DFT results

## MoO2Cl2 adsorbed on the Mo(321) surface precovered with 16.2 × 10^14 B atoms/cm², 1.11 nm² surface supercell
RPBE//rev-vdW-DF2 results
remark: the same calculation in rev-vdW-DF2 missed its lab check on clean surfaces; it may split as it lands; the search may have missed a lower arrangement of the layer
adsorption energy E_ads (negative = bound): -1.89 eV

## EtOH adsorbed on β-Si3N4(0001) with 6.0 Cl and 6.0 NH per nm², coverage 0.67 per nm², intact
RPBE-D3//r²SCAN+rVV10 results
remark: not checked against measurements; at best metastable, as a reacted form is lower in r2SCAN+rVV10
adsorption energy (negative if bound): -0.25 eV